Computed values

Formula	Case	Functional	Remark	Quadrupole coupling C_Q of ¹⁷O [MHz]	Field-gradient asymmetry η
amorphous form of InGaZnO4	O atom (bonded to 2 In and 1 Ga; 1.80 Å from the defect) at interstitial H (charge +1; as a hydroxyl; nearest metals In at 2.5 Å, In at 2.7 Å, In at 2.7 Å, Ga at 2.7 Å and Ga at 2.8 Å)	DFT (r2SCAN)	such values missed their lab check; a learned potential made the glass	3.09	0.29